DFT results

W2MoSi6 in Fmmm, (010) surface, 3.9 Å film / PBE / near-Fermi-level density of states (DOS, window half-width ≈ 0.2 eV): 1.124 states/eV per atom
trigonal palladium telluride (PdTe2) in P-3m1, (10-10) slab, 14.2 Å thick film / rev-vdW-DF2 / near-Fermi-level density of states (DOS, window half-width ≈ 0.2 eV): 0.396 states/eV per atom
(110) tetragonal intermetallic TiTaRu2 surface in P4/mmm, 6.5 Å thick film / rev-vdW-DF2 / near-Fermi-level density of states (DOS, window half-width ≈ 0.2 eV): 0.797 states/eV per atom
TiNiGe2 in Pmn21, (100) surface, 9.8 Å film / LDA / near-Fermi-level density of states (DOS, window half-width ≈ 0.2 eV): 0.584 states/eV per atom